Simulation summary

CdHgZn2S4 (cadmium mercury zinc sulfide) (Amm2, No. 38)
functional: PET-OMat-S (machine-learned potential)
remark: without LO-TO splitting
maximum zone-center phonon frequency (no LO-TO splitting): 298 cm^-1

BaLa2O3 (barium lanthanum oxide) (P-3m1, No. 164)
functional: r2SCAN
remark: without LO-TO splitting
maximum zone-center phonon frequency (no LO-TO splitting): 322 cm^-1